DFT results

Q: What does r2SCAN+SOC give for orthorhombic SrPd2AsP3 (space group Imm2, #44) ((010)-plane biaxial strain: +0.8%)?
A: The DOS within ~0.2 eV of E_F is 0.183 states/eV per atom, the energy difference ΔE with respect to the unstrained lattice is 1.458 meV per atom and the avg. in-plane stress (+ = tension) is 1.377 GPa.

Q: What does r2SCAN give for hexagonal Pt5Cu (space group P-62m, #189) (sheared by +1.8% between the [0001] and [1-100] axes)?
A: The DOS within ~0.2 eV of E_F is 1.556 states/eV per atom, the energy difference ΔE with respect to the unstrained lattice is 0.560 meV per atom and the shearing stress is 0.677 GPa.

Q: What does vdW-DF-cx give for orthorhombic Zr2Ag2Mg3Sn (space group Fmmm, #69)?
A: The DOS within ~0.2 eV of E_F is 0.621 states/eV per atom.

Q: What does r2SCAN give for Ag3Sn (space group P63/mmc) (-0.8% biaxial strain in the (10-10) plane) (remark: doubtful)?
A: The DOS within ~0.2 eV of E_F is 0.262 states/eV per atom.

Task: estimate the PBEsol result for tetragonal MnNiN2 (space group I-42d, #122).
Answer: DOS within ~0.2 eV of E_F 0.703 states/eV per atom

Q: What does PBEsol give for Ti5Mo3 (space group P4/mmm) (-0.75% uniaxial strain along [001])?
A: The DOS within ~0.2 eV of E_F is 1.580 states/eV per atom, the energy difference ΔE with respect to the unstrained lattice is 0.285 meV per atom and the applied uniaxial stress (σ > 0 for tension) is -0.778 GPa.

Q: What does r2SCAN give for tetragonal YAg2Ga2 (space group I4/mmm, #139)?
A: The DOS within ~0.2 eV of E_F is 0.475 states/eV per atom.

Q: What does PBEsol give for monoclinic ordered Sn0.5Ge0.5Pb2 (space group Cm, #8) (external pressure of 2 GPa)?
A: The DOS within ~0.2 eV of E_F is 0.200 states/eV per atom.

Q: What does r2SCAN give for monoclinic Ir3NiGe4 (space group Pm, #6)?
A: The DOS within ~0.2 eV of E_F is 0.334 states/eV per atom.

Q: What does LDA give for tetragonal CrAl (space group P4/nmm, #129)?
A: The DOS within ~0.2 eV of E_F is 0.519 states/eV per atom, the average electron speed at the Fermi level is 3.491 10⁵ m/s, the Hill-averaged shear modulus G_H is 107.8 GPa, the VRH Young's modulus is 268.5 GPa, the elastic stiffness constant C11 is 327.6 GPa and the elastic stiffness constant C12 is 107.2 GPa.

Q: What does MS1 give for A15 triniobium aluminide (space group Pm-3n, #223)?
A: The DOS within ~0.2 eV of E_F is 1.498 states/eV per atom.

Q: What does LDA give for orthorhombic Ni3Pd3Ga2 (space group Pmmm, #47)?
A: The DOS within ~0.2 eV of E_F is 1.075 states/eV per atom, the DOS spin polarization near E_F is -19.11 % and the largest on-site spin moment is 0.238 Bohr magnetons.

Task: estimate the LDA result for tetragonal Pt5CuP (space group P4/mmm, #123) (+2.4% strain along [100], no Poisson relaxation).
Answer: DOS within ~0.2 eV of E_F 0.797 states/eV per atom, energy difference ΔE with respect to the unstrained lattice 8.240 meV per atom and applied uniaxial stress (σ > 0 for tension) 7.714 GPa

Q: What does r2SCAN give for cubic BaNbS3 (space group Pm-3m, #221) ((001)-plane biaxial strain: +1.5%)?
A: The DOS within ~0.2 eV of E_F is 0.288 states/eV per atom, the energy difference ΔE with respect to the unstrained lattice is 5.103 meV per atom and the avg. in-plane stress (+ = tension) is 2.396 GPa.

Task: estimate the PBEsol result for hexagonal Na4SrCO (space group P-6m2, #187).
Answer: DOS within ~0.2 eV of E_F 0.304 states/eV per atom

Task: estimate the MS-B86bl result for hexagonal trinickel nitride (space group P6322, #182) (-3% uniaxial deformation along [11-20]).
Answer: DOS within ~0.2 eV of E_F 0.576 states/eV per atom

Task: estimate the r2SCAN result for orthorhombic RuNiCu (space group Imm2, #44) (external pressure of 10 GPa).
Answer: DOS within ~0.2 eV of E_F 1.310 states/eV per atom and average electron speed at the Fermi level 2.217 10⁵ m/s

Task: estimate the TPSS result for cubic perovskite SrNbO3 (space group Pm-3m, #221) (+2% biaxial (001) strain at constant perpendicular cell length).
Answer: DOS within ~0.2 eV of E_F 0.256 states/eV per atom

Task: estimate the GAM result for tetragonal Ru4Pd5 (space group I4/mmm, #139).
Answer: DOS within ~0.2 eV of E_F 1.588 states/eV per atom

Task: estimate the PBEsol result for A15 V3Ge (space group Pm-3n) (+1.5% uniaxial strain along [110]).
Answer: DOS within ~0.2 eV of E_F 1.499 states/eV per atom, energy difference ΔE with respect to the unstrained lattice 0.803 meV per atom and applied uniaxial stress (σ > 0 for tension) 2.150 GPa

Q: What does optB88-vdW give for AuPd3 (space group Cmmm) (at 1.5 GPa)?
A: The DOS within ~0.2 eV of E_F is 1.513 states/eV per atom and the average electron speed at the Fermi level is 2.600 10⁵ m/s.

Q: What does r2SCAN give for fluorite-type lead(IV) oxide (external pressure of 4.5 GPa)?
A: The DOS within ~0.2 eV of E_F is 0.228 states/eV per atom and the average electron speed at the Fermi level is 2.170 10⁵ m/s.

Task: estimate the HSE06 result for orthorhombic DyIrAl2 (space group Cmcm, #63) (remark: not the ground state).
Answer: DOS within ~0.2 eV of E_F 0.413 states/eV per atom, DOS spin polarization near E_F 9.79 % and largest on-site spin moment 5.089 Bohr magnetons

Q: What does PBEsol give for monoclinic BaIn4Sb2 (space group C2/m, #12)?
A: The DOS within ~0.2 eV of E_F is 0.307 states/eV per atom.

Q: What does mBEEF give for monoclinic Mg2Ir2Ga3 (space group C2/m, #12) ((001)-plane biaxial strain: +1.2%)?
A: The DOS within ~0.2 eV of E_F is 0.381 states/eV per atom.

Task: estimate the LDA result for rhombohedral Co3Ge2S2 (space group R-3m, #166) (sheared by +4.5% between the [0001] and [1-100] axes).
Answer: DOS within ~0.2 eV of E_F 0.621 states/eV per atom, DOS spin polarization near E_F 13.18 %, largest on-site spin moment 0.151 Bohr magnetons, energy difference ΔE with respect to the unstrained lattice 6.543 meV per atom and shearing stress 3.638 GPa

Q: What does r2SCAN give for tetragonal KAu2PO4 (space group I-42m, #121)?
A: The DOS within ~0.2 eV of E_F is 0.062 states/eV per atom.

Task: estimate the WC result for tetragonal TiV5Cr2 (space group I4/mmm, #139) (with the lattice vectors of TiV5W2).
Answer: DOS within ~0.2 eV of E_F 1.759 states/eV per atom and largest on-site spin moment 0.000 Bohr magnetons

Task: estimate the PBEsol result for ε-Fe2N-type tungsten semicarbide ((11-20)-plane biaxial strain: +1%).
Answer: DOS within ~0.2 eV of E_F 0.582 states/eV per atom, energy difference ΔE with respect to the unstrained lattice 4.552 meV per atom and avg. in-plane stress (+ = tension) 6.111 GPa

Task: estimate the optPBE-vdW result for tetragonal Nb5CuAl4 (space group P4/mmm, #123).
Answer: DOS within ~0.2 eV of E_F 0.618 states/eV per atom

Q: What does r2SCAN give for CrB-type vanadium monoboride (-4.5% uniaxial deformation along [010])?
A: The DOS within ~0.2 eV of E_F is 0.272 states/eV per atom, the average electron speed at the Fermi level is 3.797 10⁵ m/s, the energy difference ΔE with respect to the unstrained lattice is 41.19 meV per atom and the applied uniaxial stress (σ > 0 for tension) is -33.71 GPa.

Q: What does AM05 give for rhombohedral Co2NiPt2 (space group R3m, #160)?
A: The DOS within ~0.2 eV of E_F is 1.863 states/eV per atom, the DOS spin polarization near E_F is -78.27 % and the largest on-site spin moment is 1.943 Bohr magnetons.